Computed values

At the r2SCAN+rVV10 level, adsorbed CF₂ on a bare monoclinic ZrO₂ (001) surface (coverage 0.93 per nm², intact) (remark: the surface is metastable, as it has a lower form; at best metastable, as a reacted form is lower in r2SCAN+rVV10; a bond of the surface opens) shows a shortest bond from adsorbate F to surface Zr of 2.47 Å, a shortest bond from adsorbate C to surface Zr of 2.23 Å, a shortest bond from adsorbate C to surface O of 1.41 Å and a largest C-F bond length change, adsorbed minus free molecule of 0.120 Å.